When an O atom (bonded to 3 Ga at 1.81 to 2.04 Å) in amorphous Ga-Zn oxide (Ga:Zn = 5:1) (defect-free, quenched sample 8) is calculated with HSE06 on r2SCAN geometries (remark: such values missed their lab check; a learned potential made the glass), the ¹⁷O quadrupole coupling constant (C_Q) is 5.62 MHz.
We ran binary-encounter-Bethe (BEB) theory on G0W0 levels//ωB97X-D3(BJ) on gaseous MnCp(CO)2(NH3) (name: amminedicarbonyl(cyclopentadienyl)manganese) (remark: not checked against measurements) and found that its electron-impact total ionization cross section (TICS) at 8 eV is 0.396 Å², its electron-impact total ionization cross section (TICS) at 10 eV is 1.31 Å², its electron-impact total ionization cross section (TICS) at 12 eV is 2.42 Å², its electron-impact total ionization cross section (TICS) at 15 eV is 4.69 Å², its electron-impact total ionization cross section (TICS) at 20 eV is 9.78 Å² and its electron-impact total ionization cross section (TICS) at 30 eV is 17.6 Å².
When the reaction Si-O + H2S → Si-SH + H-O of one molecule with one Si-O bond in organosilicate glass (SiCOH) with one methyl group to each Si (modelled as Si22C22O33H66) (at one 1.63 Å bond picked as typical, with the attacked Si bonded to 3 O and 1 C, and the leaving O to 2 Si at an angle of 133° to the bond) is calculated with r2SCAN on r2SCAN+rVV10 geometries (remark: not checked against measurements; the glass is a bond-switching model), the ΔE(free molecule + empty glass → pre-reaction complex) is 0.28 eV.
We ran r2SCAN+rVV10 on rev-vdW-DF2 geometries on an ordered monolayer of the alcohol C8H18O (R-OH → RO* + H*, R = octyl, H* on a surface anion) on uncoated rutile-phase GeO2(110) (Γ = 3.74 molecules nm⁻², 2/cell) (remark: this kind of calculation missed its lab check; sensitive to the slab's thickness; such changes were mostly too negative; protons moved, so the layer isn't quite the equation's product) and found that its vacuum level shift ΔE_vac on coating, excluding band bending is -2.37 eV.
We ran HSE06 on r2SCAN geometries on an In atom (bonded to 6 O; 3.47 Å from the defect) at interstitial H (charge -1; as a hydroxyl; nearest metals Zn at 2.3 Å, In at 2.5 Å, In at 2.7 Å, In at 2.8 Å and In at 2.9 Å) in non-crystalline In-Zn oxide of metal composition In:Zn = 2:1 (remark: such values missed their lab check, which had only other elements; a learned potential made the glass; it may ionize in a larger cell; metals trap two of the electrons, and in HSE06 such forms are almost never as stable as charge +1) and found that its C_Q (e²qQ/h) of ¹¹⁵In is 199 MHz.
We ran rev-vdW-DF2 on the band of the Ge-H stretch of GeH bonded to Ge and two Si (one mode per cell) at the reacting site after the step Ge2H6(g) → Ge2H5* + H* (at the two atoms of one dimer (bare Ge and bare Ge)) on silicon (001) (clean, 2x1 reconstruction) (simulation cell of 2.4 nm²) (remark: the product may have lower forms) and found that its ⟨d⟩ of the stretching bonds is 1.556 Å.
We ran r2SCAN-D4//ωB97X-D3(BJ) on gaseous Cr(CO)5(SMe2) (name: pentacarbonyl(dimethyl sulfide)chromium) (remark: not checked against measurements) and found that its adiabatic EA (anion relaxes to weakly associated fragments) is 1.19 eV and its vertical detachment energy of the anion (weakly bound fragments) is 2.73 eV.
When the reaction PH3(g) + Cl* → PH2* + HCl(g) (exchange with a surface group; the two bonds swap partners) at a surface Ge atom on Ge(110) surface with Cl termination (surface supercell of 1.36 nm²) is calculated with ωB97M-V//r2SCAN+rVV10 (remark: not checked against measurements; includes the strain of a crowded layer), the energy of adsorption before reaction, with negative values for bound states is -0.21 eV, the energy of the separated products relative to the separated reactants is 0.02 eV, the reaction energy ΔE, separated reactants → adsorbed products (before desorption) is -0.19 eV and the desorption energy of the volatile product is 0.21 eV.
We ran r2SCAN on HSE06 geometries on a complex of Sn incorporated on the Ga sublattice and Cd incorporated on the Ga sublattice in α-gallium mononitride (charge +1, spin 1/2, about Cs symmetry, nucleus: Ga with 4 N at 1.93 to 1.95 Å, 1.95 Å from the atom with the most spin) and found that its CQ(⁶⁹Ga) is 11.4 MHz and its ∫(ρ↑ − ρ↓) dV over the atom's Voronoi cell is -0.004 electrons.
When a complex of the C self-interstitial and Ti incorporated on the Si sublattice in 4H-carborundum (space group P6_3mc) (lowest-energy structure taken separately for each charge) is calculated with r²SCAN (remark: not checked against measurements), the acceptor ionization energy (0/−) is 1.79 eV, the dε(0/-1)/dP, referenced to the VBM is 11 meV/GPa and the pressure coefficient of the (0/-1) transition level relative to the conduction band, as depth below the CBM is -9 meV/GPa.
We ran PBEsol ΔSCF on r2SCAN+rVV10 geometries on an N atom (in C4H12NSi; bonded to 2 C and Si, and to Hf of the surface) of the adsorbed product of the step SiH2(NEt2)2 → SiH2(NEt2)* + NEt2* on bare monoclinic HfO2(-111) (coverage 0.76 per nm²) (remark: its lab check passed, but had no case like this; the product may have lower forms) and found that its BE(N 1s) relative to E_vac of the surface prior to adsorption (single-line experimental calibration) is 404.48 eV.
When the reaction Cu(hfac)2(g) + SiH4(g) → Cu(s) + SiH3OC(CF3)(CHC(CF3)(O))(g) + Hhfac(g) (Hhfac: hexafluoroacetylacetone (enol), hfac: hexafluoroacetylacetonate) is calculated with RPBE//rev-vdW-DF2 (remark: this method missed its lab check, putting depositions too far uphill), the electronic energy of reaction is -1.00 eV, the ΔG at 200 °C with each gas at 1 bar is -1.15 eV, the ΔG at 300 °C with each gas at 1 bar is -1.20 eV and the ΔG at 400 °C with each gas at 1 bar is -1.25 eV.
When an O atom (neighbours Ga at 1.89 Å (which has 4 O), In at 2.11 Å (5 O), Ga at 2.16 Å (5 O), In at 2.21 Å (6 O)) in non-crystalline In–Ga–Zn oxide with [In]:[Ga]:[Zn] = 1:4:1 (quenched, defect-free, sample ID 2, 1 eV broadening applied, energy calibrant: measured ZnO peak) is calculated with LAK with a full core hole on r2SCAN geometries (remark: such values missed their lab check; a learned potential made the glass), the onset energy of the oxygen K-edge NEXAFS spectrum at the 0.25 Mb level is 532.31 eV, the O K-edge XAS intensity-weighted average energy (IWAE, 528–548 eV) is 538.73 eV, the oxygen K-edge absorption peak energy (1st of 4 peaks) is 534.6 eV, the energy of the 2nd of 4 peaks in the O K-edge XANES is 537.1 eV, the O K-edge absorption peak energy (3rd of 4 peaks) is 540.5 eV and the O K-edge XANES peak energy (peak 4 of 4) is 546.7 eV.
When a Zn atom (bonded to 3 O; to 4 O without the defect; 1.71 Å from the defect) at an O vacancy holding one H (charge -1; as H on metal; the missing O was bonded to 1 In, 2 Ga and 1 Zn; nearest metals Ga at 1.5 Å, Zn at 1.7 Å, In at 2.4 Å, Ga at 2.5 Å and Ga at 2.9 Å) in amorphous InGaZnO4 is calculated with r²SCAN (remark: such values missed their lab check; a learned potential made the glass; it may ionize in a larger cell; metals trap two of the electrons, and in HSE06 such forms are almost never as stable as charge +1), the ⁶⁷Zn quadrupolar coupling constant C_Q is 20.3 MHz and the asymmetry parameter η of the electric field gradient tensor is 0.27.
We ran optB88-vdW on rev-vdW-DF2 geometries on an ordered monolayer of the sulfonic acid C18H38O3S (R-SO3H → RSO3* + ½ H2, R = octadecyl) on pristine Pt(111) (Γ = 5 molecules nm⁻², 1/cell) (remark: not checked against measurements; includes a rearrangement of the surface) and found that its SAM formation energy per molecule vs the unfunctionalized surface and gas-phase precursor (negative if exothermic) is -2.57 eV.
We ran r2SCAN with HSE06 band edges on Fe at an interstitial site in Al7BN8 (space group Cm) (atomically ordered alloy) (remark: a lower state may be missing; less sure for a partly filled d or f shell; an unsure finite-size correction; the host's gap may be too narrow) and found that its E(3+/2+) - E_VBM is 0.44 eV and its E_CBM - E(3+/2+) is 4.65 eV.
When wurtzite Al0.67Sc0.33N alloyed with Zn and Si at 2.08% and 2.08% of the cation sites, respectively (stress-free, single Al30Sc16SiZnN48 special quasirandom structure, collective polarization reversal through the hexagonal-BN-like intermediate) is calculated with r2SCAN+rVV10 (remark: not checked against measurements), the switching barrier Eb is 87.0 meV per formula unit, the ΔE(reversed − initial), same dopant site occupancy is 7.7 meV per formula unit and the c-axis spontaneous polarization, half the polarization change on switching is 111.4 μC/cm2.
When a Si atom (in C3H9Si; bonded to 3 C, and to O of the surface) of reacted SiMe3Cl (split into C3H9Si (on O) and Cl (on Al)) on hydroxyl-covered α-Al2O3(0001) bearing 5.1 bridging and 5.1 terminal OH per nm² (adsorbate coverage of 0.73 per nm²) is calculated with r2SCAN ΔSCF on r2SCAN+rVV10 geometries (remark: not checked against measurements; other products may be lower), the Si 2p3/2 XPS chemical shift vs. Si bonded to 3 C and one Cl in gas-phase TMCS is 0.51 eV, the initial-state Si 2p3/2 binding energy shift vs. Si bonded to 3 C and Cl in gas-phase SiMe3Cl is 1.13 eV and the screening contribution to the Si 2p3/2 binding-energy shift relative to Si bonded to 3 C and Cl in chlorotrimethylsilane vapour is -0.62 eV.
When a 4-layer GaSe stack with AbbA BaaB AbbA BaaB stacking (anion positions in capital letters, lowest atomic plane first) is calculated with r2SCAN+rVV10 (remark: not checked against measurements), the CBM weight on layer 1 from the bottom is 19 %, the CBM weight on layer 2 from the bottom is 31 %, the CBM weight on layer 3 from the bottom is 31 % and the CBM weight on layer 4 from the bottom is 19 %.
When dissolved Bi in ZrC (space group Fm-3m) (rich limits set by the pure elements or spontaneous vacancies, ignoring other compounds) is calculated with r²SCAN (remark: this method missed its lab check), the activation energy for C-vacancy-mediated diffusion at equilibrium under Zr-rich conditions, referenced to the most stable site is 3.42 eV and the C-rich equilibrium activation enthalpy of diffusion via V_C, with its most stable site as the zero of energy is 5.50 eV.
We ran HSE on Er incorporated on the Al sublattice in rhombohedral lanthanum aluminium oxide (remark: r2SCAN misplaces the host's 4f levels; the host's gap may be too narrow) and found that its E(+/0) - E_VBM is 0.32 eV and its donor ionization energy (+/0) is 5.16 eV.
We ran r2SCAN+rVV10 on the etch step *NbBr2 + *Br → NbBr3(g) (the Nb is an adatom, and takes Br from the terrace) on Nb(110) with a terrace Br coverage of 0.8 nm⁻² (cell area 1.23 nm²) (remark: the open-shell product is less sure) and found that its ZPE(separated products) − ZPE(reactants) is -0.04 eV.
We ran HSE06 on r2SCAN geometries on InSb (F-43m) with Mg replacing 6.25% of the In atoms (9.0×10²⁰ cm⁻³) (neutral dopants in a periodic supercell, lattice constants fixed at the undoped r2SCAN+rVV10 values, without SOC) (remark: not checked against measurements) and found that its EV − EF is 0.299 eV and its EC − EF is 0.733 eV.
We ran GGA-PBEsol on the nonpolar orthorhombic Pbcn polymorph of HfO2 at cation fractions of 6.25% Mg and 6.25% W (fully relaxed, single Hf28Mg2W2O64 SQS) (remark: not checked against measurements) and found that its shortest lattice parameter of the pseudocubic cell is 4.879 Å, its median of the three pseudocubic lattice parameters is 5.187 Å and its longest edge of the pseudocubic cell is 5.710 Å.
We ran GGA-PBEsol on an ordered alloy with Au on 1 of 16 W sites in W (space group Im-3m) (neutral W15Au cell of symmetry Pm-3m, in tension along [100], other stresses relaxed) (remark: not checked against measurements; the functionals may not fail in the same way; earlier instabilities weren't tested) and found that its ideal tensile strength (first maximum of the true stress) is 19.9 GPa, its engineering tensile strain at peak stress is 10 % and its ideal tensile strength change (σ_alloy − σ_host)/σ_host is -33.4 %.
When W incorporated on the Al sublattice in Al8As7Sb (space group F-43m) (ordered-alloy host, Wyckoff position 16e, coordinated by 3 As and 1 Sb (mean bond length 2.49 Å)) is calculated with DD-RSH-CAM, the upper limit of the stable charge-state range is 1 e.
We ran r²SCAN on an O atom (bonded to 1 Ga and 3 Zn; 3.18 Å from the defect) at an O vacancy (charge 0; the missing O was bonded to 1 Ga and 2 Zn; nearest metals Ga at 1.5 Å, Zn at 1.5 Å, Zn at 2.1 Å, Ga at 3.2 Å and Zn at 3.4 Å) in non-crystalline Ga-Zn oxide of metal composition Ga:Zn = 1:2 (remark: not checked against measurements; a learned potential made the glass; with the core hole its sign may differ) and found that its initial-state O 1s core-level binding energy shift relative to the O average in the defect-free film is 0.32 eV and its initial-state O 1s core-level binding energy shift relative to the same atom in the defect-free structure is -0.04 eV.
When gaseous NH2Cl (name: chloroamine) is calculated with binary-encounter-Bethe (BEB) theory on Hartree-Fock orbitals with an ωB97M-V threshold (remark: this method missed its lab check), the maximum total electron-impact ionization cross section is 5.80 Å².
When the etch step (*GeH)(*Si)2Si(OH) + HBr(g) → (*GeH)(*Si)SiBr(OH) + *SiH (HBr breaking the Si-Si back bond) on Si0.5Ge0.5(100), OH-terminated Si and H-terminated Ge in each dimer, on alternate sides of the row (initial-state d(Si–O) = 1.66 Å, d(Si–Si) = 2.35, 2.37 Å, d(Si–Ge) = 2.47 Å, 1.22 nm² surface cell) is calculated with transition-state theory on RPBE//r2SCAN+rVV10 (remark: r2SCAN+rVV10 missed its lab check on barriers; a lower path may exist; one random arrangement of the alloy; other bonds change too), the log10(rate/s⁻¹) per free site, from the gas at 1 Torr and 25 °C is -22.2, the log10(rate/s⁻¹) per free site, from the gas at 1 Torr and 250 °C is -11.5 and the log10(rate/s⁻¹) per free site, from the gas at 1 Torr and 600 °C is -5.7.
We ran harmonic transition-state theory on rev-vdW-DF2 on the reaction Al(CH3)2Cl* → Al(CH3)2* + Cl* on Al-terminated Al3Ta(110) precovered with 8.6 C per nm² (1.4 nm² cell) (remark: this method missed its lab check on clean surfaces' barriers; the surface itself rearranges; an adsorbed state may be short-lived; it may split as it lands; the layer has a lower arrangement that the search missed; may include a further rebuilding of the surface; further bonds break past the saddle) and found that its log10 of the forward rate constant in s⁻¹ at 200 °C is 8.3, its log10 of the forward rate constant in s⁻¹ at 300 °C is 9.1 and its log10 of the forward rate constant in s⁻¹ at 400 °C is 9.7.
When interstitial H near the interface of Al2O3 on In0.5Ga0.5As(110) (0.1 Å into the In0.5Ga0.5As from interface 2, the lower (110) face of In0.5Ga0.5As against Al2O3, bonded to 1 As at charge +1, bonded to 1 Ga at charge -1) is calculated with r²SCAN (remark: one site in one model; one charge is only metastable; the same calculation in HSE06 missed its lab check), the ε(0/-1) − E_VBM, In0.5Ga0.5As is -0.16 eV.
We ran rev-vdW-DF2 on the band of the N-H stretch of hydrogen-bonded NH2 bonded to Hf and Si (one mode per cell) at the reacting site after the step N-H* + Hf(NMe2)4 → N-Hf(NMe2)3* + HNMe2 on β-Si3N4(10-10) (NH2: 4.5 nm⁻², NH: 4.5 nm⁻²) (simulation cell of 1.3 nm²) (remark: the product may have lower forms) and found that its ⟨d⟩ of the stretching bonds is 1.045 Å.